interstitial C near the interface of SiO2 on the polar faces of 4H-SiC, 2.1 Å into the amorphous SiO2 from interface 1, the Si face, (0001), of 4H-SiC against SiO2, bonded to 1 O at charge +2, bonded to 1 H + 1 O + 1 Si at charge -1 / HISS (remark: one site in one model; its rebonding leaves an atom further out short of a bond; the defect moves or rebonds away from this site; its depth differs with its charge; the same calculation in HSE06 missed its lab check) / trap energy E$_T$ − E$_V$ for the +2/0 transition, with E$_V$ of 4H-SiC 1.25 eV